Calculated properties

shorted metal-ferroelectric-metal structure of Pca2_1 ZrO2(111) with Ru(0001) as top and bottom electrodes, 6 cation planes thick, hcp Ru strained to fit the film, abrupt single-domain model, polarization counted from cubic fluorite, with 1 O added for each outermost cation at its top interface, at the bottom electrode by PBEsol with a finer k-mesh on r²SCAN+rVV10 geometries (remark: the same calculation in r2SCAN+rVV10 missed its lab check; includes any change in the interface's bonding) → change in electron Schottky barrier height on polarization reversal (P away from minus toward the electrode) -0.27 eV
uncovered Co(0001) surface, reaction W(CO)6 → W(CO)5* + CO* (dissociative adsorption), 0.84 nm² cell by r²SCAN+rVV10 → Bader net atomic charge on the reacting Co atom, transition state 0.10 e, Bader net atomic charge on the reacting W atom, transition state 1.64 e, Bader net atomic charge on the reacting C atom, transition state 0.76 e
HfZrO4 (hafnium zirconate) (Pc, no. 7), tantalum incorporated on the hafnium sublattice complexed with strontium incorporated on the hafnium sublattice, polar orthorhombic phase, Hf and Zr in alternate (001) planes, charge -1, atom: Ta with 7 O at 1.86 to 2.25 Å, part of the defect by PBEsol ΔSCF on r²SCAN geometries (remark: such values missed their lab check, which had only other elements; the frozen core may make Ta's shifts 10 to 20% too large) → Ta 4f binding energy minus that of tantalum substituting for hafnium in charge state +1 -0.42 eV
amorphous In-Zn-O with In:Zn = 1:2, In atom (bonded to 6 O; 2.65 Å from the defect) at interstitial H (charge -1; as a hydroxyl; nearest metals Zn at 2.3 Å, Zn at 2.5 Å, In at 2.6 Å, In at 2.6 Å and In at 2.8 Å) by LAK on r²SCAN geometries (remark: such values missed their lab check, which had only other elements; a learned potential made the glass; it may ionize in a larger cell; metals trap two of the electrons, and in HSE06 such forms are almost never as stable as charge +1; includes a lasting rearrangement of the glass) → ¹¹⁵In nuclear quadrupole coupling constant (C_Q) -108 MHz
amorphous In-Zn oxide (In:Zn = 1:5), In atom (bonded to 4 O; 3.23 Å from the defect) at an O vacancy (charge +2; the missing O was bonded to 4 Zn; nearest metals Zn at 2.1 Å, Zn at 2.4 Å, Zn at 2.5 Å, Zn at 3.1 Å and Zn at 3.2 Å) by HSE06 on r²SCAN geometries (remark: such values missed their lab check, which had only other elements; a learned potential made the glass; includes a lasting rearrangement of the glass; the sign means little, as η is near 1) → ¹¹⁵In nuclear quadrupole coupling constant (C_Q) -179 MHz
inward P diffusion at stepped Ir(211), 1.4 P atoms/nm², from its most stable site on the surface to that up to 2.15 Å deep by rev-vdW-DF2 + harmonic transition-state theory (remark: not checked against measurements; the saddle leads to a state with a displaced host atom) → log₁₀ rate constant (s⁻¹) at 200 °C -18.2, log₁₀ rate constant (s⁻¹) at 300 °C -12.8, log₁₀ rate constant (s⁻¹) at 400 °C -9.1
otherwise clean AlN(11-20), reaction NH3(g) + C2H5* → NH2* + C2H6(g) (exchange with a surface group; the molecule's H atom bonds to the surface group's C atom, and the rest of the molecule stays on the surface) at a surface Al atom, a neighbouring N bears H, 1.07 nm² cell by r²SCAN+rVV10 → TS bond length of the new H-C bond 1.44 Å, TS bond length of the scissile N-H bond 1.38 Å, TS bond length of the scissile Al-C bond 2.13 Å, lower limit for the imaginary reaction-coordinate frequency of the activated complex 1297 cm^-1
amorphous In-Ga-O with In:Ga = 1:2, O atom (bonded to 2 In and 2 Ga; 3.93 Å from the defect) at interstitial H (charge +1; as a hydroxyl; nearest metals Ga at 2.5 Å, Ga at 2.6 Å, Ga at 2.8 Å, Ga at 2.9 Å and In at 3.1 Å) by LAK on r²SCAN geometries (remark: such values missed their lab check; a learned potential made the glass; includes a lasting rearrangement of the glass) → electric quadrupole coupling constant C_Q of the O-17 nucleus -1.87 MHz
α-cristobalite SiO2 (101) slab, Si-CH3 coverage 4.9 nm⁻², etch step (*O)3Si(CH3) + HF(g) + NH3(g) → (*O)3SiF + CH4(g) + NH3(g) (HF replacing CH3, with NH3 as the proton's relay), 1.63 nm² cell by r²SCAN+rVV10 → ΔE_ZPE, adsorbed reactant to TS -0.05 eV, ZPE(TS) − ZPE(separated reactants) 0.12 eV, E_coads(with ZPE) − E_coads(without ZPE) for both molecules before reaction 0.17 eV, ZPE contribution to the overall reaction energy (reactants and products both separated) 0.04 eV
[WO2(C7H4O3)(OH)(H2O)]⁻(aq), distorted octahedral, singlet, ligand bound by 1 carboxyl O and 1 phenolic O; ligand, in any protonation state: salicylate by ωB97M-V/SMD//B3LYP-D4 with no outer waters → Wiberg bond index (WBI) for W–O(carboxyl) 0.53, W–O (ligand phenolic) Wiberg bond order 0.48, minimum W=O Wiberg bond order 1.59, highest W–oxo Wiberg bond order 1.64, W-OH bond order (Wiberg) 0.77, W–OH2 Wiberg bond index 0.16
monoclinic HfO2 (P21/c), In on Hf's site next to In on Hf's site, charge -1, spin 1/2, about C1 symmetry, nucleus: O with 2 Hf at 2.01 to 2.13 Å and 1 In at 2.11 Å, 2.78 Å from the atom with the most spin by HSE06 (remark: this charge is never the stable one) → p-orbital spin population in the atom's PAW sphere 0.038 electrons
a-Al2O3 on a-SiO2, Si atom (bonded to 1 H at 1.47 Å and 3 O at 1.62 to 1.63 Å; bonded to the added H; 2.6 Å into the amorphous SiO2 from the interface) at interstitial H (charge -1; 3.8 Å into the amorphous SiO2 from the interface) in a stack by PBEsol ΔSCF on HSE06 geometries (remark: atoms' shifts narrowly missed their lab check; one small model of the interface; atoms move off their sites; the frozen core made Si's shifts 12% too large in test molecules) → Si 2p core-level shift relative to the same atom in the defect-free structure -1.42 eV, contribution of initial-state effects to the silicon 2p XPS shift compared with the same atom without the defect -1.43 eV, final-state term of ΔE_B(Si 2p) relative to the same atom in the defect-free model 0.01 eV
stepped Nb(110) surface with a single Au adatom at a close-packed step by RPBE (remark: the slab's magnetism may be an artefact) → step attachment energy at the ascending step edge, relative to the terrace (negative if bound to the step) -0.245 eV
bare W(110), band of the bend of NH bonded to C and two W (mixed with the bend of CH bonded to two C and W; the lower in wavenumber of 2 such; 2 modes per cell) at the reacting site after the step aniline → NHPh* + H* (aniline dissociates at a bond to H), 1.1 nm² cell by rev-vdW-DF2 (remark: such values missed their lab check in r2SCAN+rVV10; the product may have lower forms) → harmonic vibrational frequency (intensity-weighted average) 618 cm^-1
aqueous reaction Sc(OH)2(H2O)-OSi(OH)3 + H3PO4 (Sc–O cleavage, Sc silicate cluster model), 3 further explicit waters, etchant at 1 mol/L, a path on which the metal first binds the new group by ωB97M-V/SMD//B3LYP-D4 (remark: this method missed its lab check; the change with temperature is unreliable; the metal has fewer neighbors than in many solids, so may react far more easily than its film; the metal may hold too few waters; ωB97M-V's barriers on metals are below measured ones; forms with a further bridge, which can be much lower, were left out) → ΔG‡(80 °C, largest rise from reactants or any earlier minimum) 53.5 kJ/mol, decadic logarithm of the Eyring–Polanyi rate per bond in s⁻¹ at 80 °C with etchant at 1 mol dm⁻³ 5.0, ΔG‡(160 °C, largest rise from reactants or any earlier minimum) 55.2 kJ/mol, decadic logarithm of the Eyring–Polanyi rate per bond in s⁻¹ at 160 °C with etchant at 1 mol dm⁻³ 6.3
non-crystalline SiOCN with 11 atom % H (represented by Si40O40N18C10H14), reaction Si-O + CH3OH → Si-OCH3 + H-O of one molecule with one Si-O bond, at one 1.63 Å bond picked for a low transition state, with the attacked Si bonded to 4 O, and the leaving O to 2 Si at an angle of 144° to the bond by transition-state theory on r²SCAN+rVV10 (remark: not checked against measurements; the glass is a bond-switching model; may be several orders of magnitude too high; no tunnelling or back reaction) → log10 of the first-order rate constant in s⁻¹ at 25 °C for a molecule adjacent to the bond -0.4, log10 of the reaction rate per bond in s⁻¹ at 25 °C, in equilibrium with the gas at 1 bar -0.4
reaction Ni(tmeda)Cl2* → Ni(tmeda)Cl* + Cl* on Al/Ni-terminated NiAl(110) precovered with 6.1 Cl per nm², 1.64 nm² cell, tmeda: tetramethylethylenediamine by optB88-vdW//rev-vdW-DF2 (remark: the same calculation in rev-vdW-DF2 missed its lab check on clean surfaces' barriers; the barrier may be too high, as the path starts above the reactants' lowest state; the layer rearranges into a higher form than its reference, and a lower one may exist; the search may have missed a lower arrangement of the layer; no saddle was found on the path) → ΔE_max of the proposed path vs. adsorbed reactant 0.66 eV, shift in the gas-referenced energy maximum of the proposed path relative to the clean surface 0.08 eV
reaction Ni(EtCp)2* → Ni(cyclo[C(CHCH3)CHCHCHCH])(EtCp)* + H* on Ni/Si-terminated NiSi(010) (axes b < a < c) by r²SCAN+rVV10//rev-vdW-DF2 (remark: this method puts whole depositions too far uphill; an adsorbate's ring lies on the surface, and has nearly left its metal) → Δ_rE for separately adsorbed species -1.80 eV
surface reaction (CH3)2NNH2_ads → CH3N(CH2)NH2_ads + H_ads on Rh(111) with 9.9 × 10¹⁴ cm⁻² of preadsorbed F, 1.01 nm² cell by RPBE//rev-vdW-DF2 (remark: any barrier to entering the layer is left out) → transition-state energy relative to the gas-phase reactant -1.25 eV
hydroxylated wurtzite ZnO(0001) (5.6 bridging OH/nm²), Cl atom (bonded to Al) of intact adsorbed AlCl3, coverage 0.92 per nm² by r²SCAN+rVV10 (remark: the slab has an unscreened polarization field; partly dissociated, with a bond stretched by over 18%; at best metastable, as a reacted form is lower; a bond of the surface opens) → d(Cl–Al) 2.12 Å, vertical position with respect to the top non-H surface atom prior to adsorption 3.6 Å
h-BN (P63/mmc), vacancy of B, net spin 1 μB at charge -2 and 0 μB at charge -3, in a metastable form at charge -3 by HISS (remark: an unsure charge correction; such barriers missed their lab check, and real ones can be far lower) → electron capture barrier E_b (classical, CCD, initial charge state q = -2) 0.07 eV, E_b (Marcus), electron capture, q = -2 0.04 eV
bixbyite-structure In2O3(111) surface hydroxylated with 3.4 bridge-bonded OH per nm², reaction O-InMe2* + O → O-InOMe* + Me (ligand's substitution by a radical; following O-H* + InMe3 → O-InMe2* + CH4; the grafted In is bonded to one O and one OH of the surface), 1.78 nm² cell by HSE06-D3(BJ)//r²SCAN+rVV10 (remark: not checked against measurements) → net reaction energy including product desorption, from separated reactants to separated products -0.32 eV, reaction energy to the adsorbed product state, referenced to the separated reactants, before desorption -0.62 eV, E_des of the gaseous product 0.30 eV
6-cation-layer free-standing (10-10) slab of hexagonal wurtzite AlN (P63mc), 3×2 cell, bare, doped with 1 Ga for Al per 92 Å² cell, dopants in the outermost cation layer by r²SCAN+rVV10 (remark: not checked against measurements) → mean CN_eff(Ga) 3.0, average bond length d_avg at the Ga site 1.863 Å, mean QTAIM charge of Ga 1.50 e, average bond vector change in regions remote from the dopants 0.00 Å
aqueous conversion of [Ge(C7H4O3)(OH)4]²⁻ (octahedral, singlet, ligand bound by 1 carboxyl O and 1 phenolic O) to [Ge(C7H4O3)(OH)4]²⁻ (trigonal bipyramidal, singlet, ligand bound by 1 phenolic O), ligand, in any protonation state: salicylate by ωB97M-V/SMD//B3LYP-D4 with 12 explicit outer waters and a learned potential's vibrations (remark: not checked against measurements; unsure by about 10 kJ/mol) → ΔG°(25 °C) 27.0 kJ/mol
Ru(0001) (clean), band of the symmetric C-H stretch of CH2 bonded to C and Zn (one mode per cell) at the reacting site before the step ZnEt* → Zn* + Et* (earlier: ZnEt2 dissociates at its bond to Et), 1.0 nm² cell by rev-vdW-DF2 (remark: such values missed their lab check in r2SCAN+rVV10) → harm. freq. 2934 cm^-1
interstitial In near the a-SiO2/a-InGaZnO4 interface (model 2), 2.3 Å into the amorphous InGaZnO4 from interface 1, bonded to 4 O at charge +3 by TASK (remark: one site in one model; shallow levels aren't counted; includes a wider rearrangement of the stack; the defect moves or rebonds away from this site) → q for E_VBM ≤ E_F ≤ E_CBM in a-InGaZnO4 3 e
Al(C2H5)2(acac)* → Al(C2H5)2* + acac* on RuAl(110) (Al/Ru termination), acac: acetylacetonate by rev-vdW-DF2 (remark: this method missed its lab check) → forward activation barrier from the adsorbed reactant 0.68 eV, transition-state energy relative to the gas-phase reactant -1.86 eV
rutile tin(IV) oxide, cadmium incorporated on the tin sublattice, charge 0, spin 1, about D2h symmetry, nucleus: O with 2 Sn at 2.04 to 2.05 Å and 1 Cd at 2.15 Å, with the most spin, mean of 4 alike by HSE06 → ¹⁷O A-tensor eigenvalue of smallest magnitude 1.16 MHz, principal component of A(¹⁷O) with the second-largest magnitude 1.82 MHz, ¹⁷O principal hyperfine coupling constant (largest in magnitude) -64.5 MHz, core-polarisation term of the isotropic ¹⁷O HFCC 18.7 MHz
gaseous Ru(MeCp), name: (methylcyclopentadienyl)ruthenium by G0W0@ωB97X-D3(BJ)//ωB97X-D3(BJ) (remark: not checked against measurements) → binding energy of occupied level 7 counted down from the HOMO, degenerate levels counted once 9.3 eV, binding energy of occupied level 8 counted down from the HOMO, degenerate levels counted once 9.7 eV, binding energy of occupied level 9 counted down from the HOMO, degenerate levels counted once 12.2 eV, binding energy of occupied level 10 counted down from the HOMO, degenerate levels counted once 12.2 eV, binding energy of occupied level 11 counted down from the HOMO, degenerate levels counted once 12.5 eV, binding energy of occupied level 12 counted down from the HOMO, degenerate levels counted once 13.3 eV
ZnInGaO4 (R3m), Cr on Zn's site, ordered model, charge +2, 2 unpaired electrons, no free-carrier scattering, 1e20 defects/cm³ by PBEsol (partly with r²SCAN force constants) + T-matrix and Boltzmann transport (remark: the same calculation in r2SCAN missed its lab check on dopants that give free carriers; the defect's scattering is probably a little low; leaves out scattering by the defect's spin or reorientation; the real, disordered material conducts heat much less well) → lattice thermal conductivity along the c axis at 300 K 14.8 W/mK
near-interfacial oxygen vacancy in the SiO2/Si(111) system, 2.4 Å into the amorphous SiO2 from interface 1, at a site bonded to 2 Si by HSE06 (remark: one site in one model; shallow levels aren't counted) → Fermi-level-independent charge state within the band gap of Si 0.00 e
HF-induced splitting of the Si–N bond in a water-solvated silicon nitride cluster (SiF3-N(SiH3)2), 6 further explicit waters, etchant at 1 mol/L, associative path by PBE0-D3(BJ)/SMD//B3LYP-D4 (remark: this method missed its lab check) → ΔG(INT1, adduct) at 25 °C relative to separated reactants -7.9 kJ/mol, ΔG_TS2 relative to the free reactants (Si-O bond forming, T = 25 °C) 28.1 kJ/mol, Gibbs free energy change from the separated reactants to the second intermediate, an adduct, at 25 °C 23.8 kJ/mol, G(TS3, 2 H transfers) − ΣG(isolated reactants) at 25 °C 22.8 kJ/mol, relative free energy ΔG of the adduct INT3 at 25 °C with the separated reactants as reference -17.7 kJ/mol, Gibbs free energy of the fourth transition state (H transfer) relative to the separated reactants at 25 °C -13.0 kJ/mol